Q: What does r2SCAN ΔSCF on r2SCAN+rVV10 geometries give for an S atom (in Cl2OS; bonded to O and 2 Cl, and to C of the surface) of reacted SOCl2 (turned into CH3Cl2OS (with CH3 from the slab, on Si)) on silylated SiO2 (α-cristobalite, (101) face) with 2.4 –OSi(CH₃)₃ and 2.4 residual OH per nm² (adsorbate coverage of 0.61 per nm²) (remark: not checked against measurements; one of several forms of this termination; other products may be lower)?
A: The initial-state part of the S 2p3/2 BE shift, referenced to S bonded to O and 2 Cl in gaseous SOCl2 is -1.21 eV.